First-principles data

With r²SCAN, we obtain for the (010) surface of BaF₃ (barium fluoride) [Pmmn] (top layer F, then BaF) a γ_surf of 0.41 J m-2.

Calculations on the monoclinic K₂SnCl₆ (102̄) surface (top layer Cl, then KCl) with r²SCAN+rVV10 yield a γ_surf of 0.16 J m-2.

Calculations on the (011) surface of CsAuTe [Pmma] (ending in Te over Cs) with r²SCAN+rVV10 yield a γ_surf of 0.29 J m-2.

Calculations on the (100) surface of K₂V₃O₈ (potassium vanadium oxide) [P4bm] (top layer K, then O and VO) with r²SCAN+U yield a γ_surf of 0.64 J m-2.

With r²SCAN, we obtain for the intermetallic YScPd (100) surface [Pnma] (top layer Pd, then Sc) a γ_surf of 1.35 J m-2.

Calculations on the (100) surface of Cs3AlO3 [P21/c] (ending in Cs over O) with r²SCAN yield a γ_surf of 0.18 J m-2.

Calculations on the Na₃MgHP₂O₈ (001) surface [P1̄] (top layer a half-occupied layer of NaH, then O) with r²SCAN yield a γ_surf of 0.55 J m-2.

With r²SCAN, we obtain for the (100) surface of Ba₃Ti₂O₇ (barium titanium oxide) [I4/mmm] (top layer Ba₃Ti₂O₇, then Ba₃Ti₂O₇) a γ_surf of 1.07 J m-2.

Calculations on the HgSn₃SbP (100) surface [P2₁/m] (top layer Sn, then Hg) with r²SCAN+rVV10 yield a γ_surf of 0.45 J m-2.

Calculations on the intermetallic Y₆Ag₅Au (001) surface [Cmmm] (top layer a half-occupied layer of Ag, then 3 Y) with r²SCAN yield a γ_surf of 1.25 J m-2.

With r²SCAN, we obtain for the (131) surface of LaNiGe2 [Cmcm] (ending in Ni over Ge) a γ_surf of 1.09 J m-2.

Calculations on the (011̄2) surface of ZnCrF₆ (zinc chromium fluoride) [R3̄] (top layer F, then 2 F) with r²SCAN+U yield a γ_surf of 0.29 J m-2.